Calculations on B2 ZrRu (Pm-3m) with SevenNet-0 (machine-learned potential) yield a polycrystalline P-wave velocity of 4.941 km s⁻¹, a S-wave velocity of the polycrystalline material of 1.728 km s⁻¹ and a ΘD (elastic) of 224.4 K.
Calculations on Mg3PbS4 (Pm-3m, no. 221) with PBEsol yield a polycrystalline P-wave velocity of 5.476 km s⁻¹, a S-wave velocity of the polycrystalline material of 3.186 km s⁻¹ and a ΘD (elastic) of 387.5 K.